DFT results

Hf3BN2(010) surface (Immm, orthorhombic) by DFT (r2SCAN) → γ_surf 1.7 J m⁻²